Calculated properties

r2SCAN meta-GGA run on trigonal Ti₄Si₂CN (P3̄m1) finished: compression modulus = 182 GPa
HISS run on tetragonal CaAgMgSi₂ (I4̄m2) finished: compression modulus = 68 GPa
DFT (PBEsol) run on tetragonal Ni₂CuIn (P4/mmm) finished: compression modulus = 166 GPa
DFT (PBEsol) run on monoclinic Ti₆Ga₂BC (C2/m) finished: compression modulus = 147 GPa
vdW-DF2 run on cubic PdSn₂ (Fm3̄m) finished: compression modulus = 53 GPa
DFT (PBEsol) run on Cs2RbI3 (P-3m1) finished: compression modulus = 10 GPa
DFT (PBEsol) run on BaCaF2Br2 (P4mm) finished: compression modulus = 43 GPa
PET-MAD-S 1.6 (machine-learned potential) run on orthorhombic MoSbAs (Cmc2₁) finished: compression modulus = 129 GPa
DFT (PBEsol) run on cubic Y₆Al₂C (Fm3̄m) finished: compression modulus = 63 GPa
DFT (PBEsol) run on monoclinic Cs₂Au₂Zn₂Te₃Se (Cm) finished: compression modulus = 19 GPa
MACE-MPA-0 (machine-learned potential) run on rhombohedral LiAgCaPbBr₆ (R3) finished: compression modulus = 23 GPa
PET-OMat-S (machine-learned potential) run on tetragonal Ca₄SbAs (P4/mmm) finished: compression modulus = 36 GPa
DFT (PBEsol) run on trigonal ZnIr₂Sn₂ (P3̄m1) finished: compression modulus = 159 GPa
DFT (PBEsol) run on trigonal GaAlSb₂ (P3m1) finished: compression modulus = 53 GPa
DFT (PBEsol) run on Ga3AsSb2 (P3m1) finished: compression modulus = 56 GPa
DFT (PBEsol) run on TiNi2Si2 (I4/mmm) finished: compression modulus = 181 GPa
MACE-MPA-0 (machine-learned potential) run on rhombohedral Lu₂NO (R3̄m) finished: compression modulus = 171 GPa
rVV10 run on Zr2S4Br3Cl (P1) finished: compression modulus = 24 GPa
HSE06 hybrid DFT run on SrLaIr2P2 (P-3m1) finished: compression modulus = 115 GPa
MACE-MPA-0 (machine-learned potential) run on triclinic Ag₂Au₃Sn (P1) finished: compression modulus = 88 GPa
DFT (PBEsol) run on tetragonal LaCu₂B₂C (I4/mmm) finished: compression modulus = 142 GPa
DFT (PBEsol) run on tetragonal ZrZnGa₂ (P4/mmm) finished: compression modulus = 114 GPa
PET-OMat-S (machine-learned potential) run on monoclinic SrCaLa₂Pd₄As₄ (C2/m) finished: compression modulus = 74 GPa
PET-MAD-S 1.6 (machine-learned potential) run on trigonal Cd₃Hg₃Se₅Te (P3m1) finished: compression modulus = 45 GPa
PET-OMAD-S+D3(BJ) (machine-learned potential) run on orthorhombic Mg₂ZnS₂Se (Cmc2₁) finished: compression modulus = 61 GPa
DFT (PBEsol) run on rhombohedral Al₄Sb₃As (R3̄m) finished: compression modulus = 72 GPa
PET-MAD-S 1.6 (machine-learned potential) run on cubic Zn₄SiGeO₈ (F4̄3m) finished: compression modulus = 194 GPa
SevenNet-l3i5 (machine-learned potential) run on rhombohedral Ca₂Pd₃As (R3̄m) finished: compression modulus = 93 GPa
PET-OMAD-S (machine-learned potential) run on tetragonal Zr₂Nb₂CN₃ (P4mm) finished: compression modulus = 245 GPa
DFT (PBEsol) run on monoclinic Nb₂WMo (C2/m) finished: compression modulus = 241 GPa
DFT (PBEsol) run on hexagonal LaPdGa (P6̄m2) finished: compression modulus = 79 GPa
SevenNet-l3i5 (machine-learned potential) run on tetragonal TiWAl (I4mm) (remark: doubtful: it relaxed to a cell whose proportions differ from the given one's by over 8%) finished: compression modulus = 146 GPa